Na5BiO5 (C2/m) by DFT (r2SCAN) => density 4.44 g/cm³, energy above competing phases -23 meV/atom, cohesive energy 3.50 eV/atom
Y2ReC2 (Pnma) by DFT (r2SCAN) => density 7.75 g/cm³, energy above competing phases -52 meV/atom, cohesive energy 6.75 eV/atom, states at Fermi level 0.38 per eV per atom
Sr4Se3 (R-3m) by DFT (r2SCAN) => density 4.00 g/cm³, energy above competing phases 43 meV/atom, cohesive energy 4.10 eV/atom, states at Fermi level 0.19 per eV per atom
Zn2V4O9 (C2/c) by r2SCAN+U => density 5.12 g/cm³, energy above competing phases 42 meV/atom
Rb2S (Pnma) by r2SCAN+rVV10 => density 3.30 g/cm³, energy above competing phases -424 meV/atom, cohesive energy 2.81 eV/atom [experiment: Rb2S (antifluorite, Fm-3m): cohesive energy 189 kcal/mol; Rb2S (cubic, Fm-3m): density 2.91 g/cm³ (298 K)]
Sc2MgGe2 (P4/mbm) by DFT (r2SCAN) => density 4.47 g/cm³, energy above competing phases -15 meV/atom, cohesive energy 4.27 eV/atom, states at Fermi level 0.28 per eV per atom
Mg2HgO3 (P-3m1) by DFT (r2SCAN) => density 7.55 g/cm³, energy above competing phases 138 meV/atom, cohesive energy 4.05 eV/atom
CaRh (Cmcm) by DFT (r2SCAN) => density 5.79 g/cm³, energy above competing phases 45 meV/atom, cohesive energy 4.11 eV/atom, states at Fermi level 0.47 per eV per atom
SrMgIn2 (Cmcm) by r2SCAN+rVV10 => density 5.16 g/cm³, energy above competing phases 87 meV/atom, cohesive energy 2.65 eV/atom, states at Fermi level 0.43 per eV per atom
Y5GaTe5 (C2/m) by hybrid DFT (HSE06) => density 5.56 g/cm³, energy above competing phases 25 meV/atom
silicon monoselenide (Cmc21) by r2SCAN+D4 => density 3.61 g/cm³, energy above competing phases 48 meV/atom
orthorhombic bismuth chromite by r2SCAN+U => density 8.80 g/cm³, energy above competing phases 20 meV/atom [experiment: BiCrO3 (perovskite, C2/c): density 8.715 g/cm³ (from unit-cell volume)]
Ca3CoN3 (P63/m) by DFT (r2SCAN) => density 3.33 g/cm³, energy above competing phases -15 meV/atom, cohesive energy 4.47 eV/atom
Hg4ZnSe5 (R3m) by r2SCAN+rVV10 => density 7.59 g/cm³, energy above competing phases 40 meV/atom, cohesive energy 2.14 eV/atom
rutile (titania) by DFT (r2SCAN) => density 4.25 g/cm³, energy above competing phases 14 meV/atom, cohesive energy 6.77 eV/atom [experiment: density 4.26 g/cm³ (rutile, white pigment), cohesive energy 458 kcal/mol, or 6.62 eV per atom (rutile)]
Lu4HfN4 (I4/m) by DFT (r2SCAN) => density 11.97 g/cm³, energy above competing phases 89 meV/atom, cohesive energy 6.52 eV/atom, states at Fermi level 0.28 per eV per atom